{"formula": "amorphous InGaZnO4 (cooled at 270 K/ps)", "case": "Ga atom (bonded to 4 O; 3.62 Å from the defect) at an O vacancy (charge +2; the missing O was bonded to 1 In and 2 Ga; nearest metals Ga at 1.6 Å, Ga at 2.1 Å, In at 2.3 Å, In at 3.3 Å and Zn at 3.6 Å)", "xc": "HSE06 on r2SCAN geometries", "remark": "such values missed their lab check; a learned potential made the glass; includes a lasting rearrangement of the glass", "⁷¹Ga NMR quadrupolar coupling parameter C_Q [MHz]": 18.3}